Computed values

Compound  Symmetry  System  Functional  Remark  Result
Ta(CH3O)4* + NH2* formation from Ta(CH3O)4(NH2)* on the (10-11) plane of ε-TaN with a terminating N layer  -  -  r2SCAN+rVV10//rev-vdW-DF2  this method puts whole depositions too far uphill; a bond is so stretched that an adsorbate may be little more than its pieces  reaction energy with each species adsorbed separately -1.38 eV
GaAl7N8  Cm  Na on Ga's site, an ordered alloy  DD-RSH-CAM  -  shortest Na–N bond length, q = 0 2.15 Å; Na displacement from the ideal lattice site, charge state 0 0.06 Å